DFT results

hybrid DFT (HSE06) run on Ge2Si [P3m1], -2.25% biaxial strain in the (0001) plane finished: calculated smallest direct gap = 1.797 eV
mTASK run on ordered In0.75Ga0.25Se0.75S0.25 [R3m, No. 160] finished: electron band mass = 0.20 m_0
hybrid DFT (HSE06) run on SiCO4 [P1, No. 1] finished: electron band mass = 0.60 m_0
DFT (LDA) run on MgY2ScAs [P4/mmm, No. 123] finished: E_form = -0.4 eV/atom
DFT (PBEsol) run on YRh4CuGa2 [P4/mmm, No. 123] finished: average DOS within approximately ±0.2 eV of the Fermi level = 0.469 states/eV per atom, Voigt–Reuss–Hill shear modulus = 69.34 GPa, Hill-averaged Young's modulus = 184.7 GPa, single-crystal elastic constant C11 = 284.8 GPa, single-crystal elastic constant C12 = 117.9 GPa, single-crystal elastic constant C13 = 145.8 GPa
PET-OMat-S (machine-learned potential) run on CsIO3 (caesium iodate) [Pmn21, No. 31] (remark: without LO-TO splitting) finished: ω_max(Γ) = 762 cm^-1
DFT (LDA) run on In2AlNSb2 [P3m1], at 2 GPa finished: average volume per atom = 24 Å^3/atom
B1WC run on ordered BeSe0.5Te0.5 [P-4m2, No. 115] finished: calculated E_gap = 2.7 eV
AM05 run on ordered Si0.5Ge0.5 [Fmmm, No. 69], -1.5% (001) biaxial strain finished: average volume per atom = 22 Å^3/atom
DFT (LDA) run on MgMnNi4Au2N2 [I4/mmm, No. 139] (remark: not the ground state) finished: magnetic moment = 0.4 Bohr magnetons per atom
hybrid DFT (HSE06) run on hcp metallic silver, -1% (11-20) biaxial strain finished: calculated E_gap = 0.0 eV; vs measured: unstrained Ag (phase not stated): band gap 0 eV (a metal, no gap)
PET-OMat-S (machine-learned potential) run on CrPt2 [Immm, No. 71] (remark: not the ground state) finished: average volume per atom = 14 Å^3/atom
HISS run on RhNi2Ag3 [P4/mmm, No. 123] finished: magnetic moment = 0.5 Bohr magnetons per atom
HISS run on In2Ga3Al2Sb7 [R3m, No. 160] finished: calculated smallest direct gap = 0.686 eV
hybrid DFT (HSE06) run on ZrNb [P4/nmm, No. 129] finished: average volume per atom = 21 Å^3/atom
DFT (PBEsol) run on Sn5Si7 [Cm, No. 8] finished: E_form = 0.2 eV/atom